First-principles data

Calculations on a free-standing (011) slab of nonpolar orthorhombic (Pbcn) Hf0.5Zr0.5O2 with 8 cation layers (indices defined for lattice constants 4.9, 5.7, 5.2 Å, hafnium and zirconium occupying alternate planes, nothing adsorbed) with r2SCAN+rVV10 (remark: not checked against measurements) yield a longitudinal surface stress along the 4.95 Å edge of the surface cell (negative if compressive) of -2.42 N/m, a surface stress τ transverse to the 4.95 Å unit-cell edge (τ > 0 tensile) of -0.75 N/m and a magnitude of the surface shear stress along the 4.95 Å cell edge of 0.09 N/m.